* Cl8In2Pb3 (space group No. 12): r²SCAN+rVV10 EFG V_zz (In) -0.76 ×10²¹ V/m², In-site field-gradient asymmetry parameter 0.45, magnitude of the In quadrupole coupling constant 14.1 MHz, highest ν_NQR(In) 2.32 MHz
* PSbSr2Zn (space group No. 36): r²SCAN+rVV10 EFG V_zz (Zn) 12.2 ×10²¹ V/m², Zn-site field-gradient asymmetry parameter 0.29, magnitude of the Zn quadrupole coupling constant 36.1 MHz, highest ν_NQR(Zn) 10.7 MHz, EFG V_zz (Sb) -8.85 ×10²¹ V/m², Sb-site field-gradient asymmetry parameter 0.68